Calculated properties

formula  case  theory  remark  result
amorphous InGaZnO4 of low density (4.75 g/cm³)  Zn atom (bonded to 4 O; 3.52 Å from the defect) at an O vacancy holding one H (charge -1; as H on metal; the missing O was bonded to 1 In and 3 Zn; nearest metals Zn at 1.7 Å, In at 2.0 Å, Zn at 2.3 Å, Zn at 3.1 Å and Zn at 3.2 Å)  LAK on r²SCAN geometries  such values missed their lab check; a learned potential made the glass; it may ionize in a larger cell; metals trap two of the electrons, and in HSE06 such forms are almost never as stable as charge +1  quadrupole coupling C_Q of ⁶⁷Zn 39.1 MHz
non-crystalline In-Zn oxide of metal composition In:Zn = 1:1  Zn atom (neighbours O at 1.85, 1.87 and 1.97 Å; nearest metal Zn at 2.98 Å; 2.33 Å from the defect) at an O vacancy (charge +2; the missing O was bonded to 2 In and 2 Zn; nearest metals Zn at 2.3 Å, In at 2.5 Å, In at 2.7 Å, Zn at 3.1 Å and Zn at 3.2 Å)  DFT (r2SCAN)  such values missed their lab check; a learned potential made the glass  quadrupole coupling C_Q of ⁶⁷Zn 54.2 MHz; field-gradient asymmetry η 0.50
non-crystalline Ga-Zn oxide of metal composition Ga:Zn = 1:2  Zn atom (bonded to 4 O; 3.60 Å from the defect) at interstitial H (charge +1; as a hydroxyl; nearest metals Zn at 2.5 Å, Zn at 2.5 Å, Zn at 2.5 Å, Zn at 2.9 Å and Ga at 2.9 Å)  HSE06 on r²SCAN geometries  such values missed their lab check; a learned potential made the glass  quadrupole coupling C_Q of ⁶⁷Zn -21.8 MHz
amorphous 1:1:4 indium-gallium-zinc oxide  Zn atom (with a share of the trapped electrons; neighbours O at 1.97, 2.09 and 2.11 Å; nearest metal Zn at 2.42 Å; 1.53 Å from the defect) at an O vacancy holding one H (charge -1; as H on metal; the missing O was bonded to 4 Zn; nearest metals Zn at 1.5 Å, Zn at 1.7 Å, In at 2.1 Å, Zn at 2.7 Å and Zn at 3.3 Å)  HSE06 on r²SCAN geometries  such values missed their lab check; a learned potential made the glass; it may ionize in a larger cell; metals trap two of the electrons, and in HSE06 such forms are almost never as stable as charge +1  quadrupole coupling C_Q of ⁶⁷Zn 14.1 MHz; field-gradient asymmetry η 0.65
amorphous 3:1:2 indium-gallium-zinc oxide  Zn atom (bonded to 4 O at 1.93 to 2.14 Å), non-defective cell, melt-quench realization 6  HSE06 on r²SCAN geometries  such values missed their lab check; a learned potential made the glass  quadrupole coupling C_Q of ⁶⁷Zn 30.5 MHz
amorphous In-Zn oxide (In:Zn = 1:5)  Zn atom (bonded to 4 O; 3.67 Å from the defect) at an O vacancy holding one H (charge +1; as H on metal; the missing O was bonded to 3 In; nearest metals In at 2.1 Å, In at 2.2 Å, In at 2.9 Å, In at 3.5 Å and Zn at 3.6 Å)  DFT (r2SCAN)  such values missed their lab check; a learned potential made the glass  quadrupole coupling C_Q of ⁶⁷Zn 23.6 MHz; field-gradient asymmetry η 0.54
amorphous 1:1:2 indium-gallium-zinc oxide  Zn atom (bonded to 4 O; to 5 O without the defect; 2.41 Å from the defect) at an O vacancy holding one H (charge +1; as H on metal; the missing O was bonded to 1 In, 1 Ga and 2 Zn; nearest metals Zn at 1.9 Å, Ga at 1.9 Å, In at 2.2 Å, Zn at 2.4 Å and In at 3.4 Å)  HSE06 on r²SCAN geometries  such values missed their lab check; a learned potential made the glass  quadrupole coupling C_Q of ⁶⁷Zn 31.4 MHz
amorphous Ga-Zn oxide (Ga:Zn = 2:1)  Zn atom (bonded to 4 O; 3.07 Å from the defect) at an O vacancy holding one H (charge +1; as H on metal; the missing O was bonded to 2 Ga and 1 Zn; nearest metals Ga at 1.8 Å, Zn at 2.0 Å, Ga at 2.5 Å, Zn at 3.1 Å and Ga at 3.3 Å)  DFT (r2SCAN)  such values missed their lab check; a learned potential made the glass; the sign means little, as η is near 1  quadrupole coupling C_Q of ⁶⁷Zn -34.5 MHz; field-gradient asymmetry η 0.90
non-crystalline In-Zn oxide of metal composition In:Zn = 1:3  Zn atom (bonded to 4 O at 1.90 to 2.11 Å), non-defective cell, melt-quench realization 3  r²SCAN with semicore states  such values missed their lab check; a learned potential made the glass  quadrupole coupling C_Q of ⁶⁷Zn 22.4 MHz
amorphous 1:3:6 indium-gallium-zinc oxide  Zn atom (bonded to 4 O; 2.59 Å from the defect) at interstitial H (charge -1; as a hydroxyl; nearest metals Ga at 2.3 Å, Zn at 2.4 Å, Zn at 2.5 Å, Zn at 2.6 Å and Zn at 2.6 Å)  HSE06 on r²SCAN geometries  such values missed their lab check; a learned potential made the glass; metals trap two of the electrons, and in HSE06 such forms are almost never as stable as charge +1; includes a lasting rearrangement of the glass  quadrupole coupling C_Q of ⁶⁷Zn 21.5 MHz
amorphous 4:2:3 indium-gallium-zinc oxide  Zn atom (bonded to 4 O; 2.35 Å from the defect) at interstitial H (charge +1; as a hydroxyl; nearest metals Zn at 2.3 Å, Zn at 2.6 Å, Zn at 2.7 Å, In at 2.8 Å and In at 2.8 Å)  HSE06 on r²SCAN geometries  such values missed their lab check; a learned potential made the glass  quadrupole coupling C_Q of ⁶⁷Zn -13.9 MHz
amorphous 5:1:6 indium-gallium-zinc oxide  Zn atom (bonded to 4 O; 2.82 Å from the defect) at interstitial H (charge +1; as a hydroxyl; nearest metals Zn at 2.6 Å, Ga at 2.7 Å, Zn at 2.8 Å, Zn at 2.8 Å and In at 2.9 Å)  HSE06 on r²SCAN geometries  such values missed their lab check; a learned potential made the glass  quadrupole coupling C_Q of ⁶⁷Zn 15.9 MHz